Calculated properties

AlInCoSe4 [I-4, no. 82]; r2SCAN; net magnetic moment μ: 0.43 μB/atom
MnCo3Pt2Ni2 [P-4m2]; PBEsol; unit-cell parameter a: 3.632 angstrom; lattice parameter c: 7.246 angstrom; ρ: 12.84 g/cm^3; mean NN distance: 2.533 angstrom
W2TiMoTe8 [P3m1], -1.6% uniaxial strain along [1-100]; LDA; mean density of states in a window of roughly ±0.4 eV centred on EF: 0.315 states/eV per atom
Zn6CdSe7 [R3m, no. 160]; PBEsol (remark: doubtful); direction-averaged optical dielectric constant: 7.589; directionally averaged long-wavelength refractive index: 2.755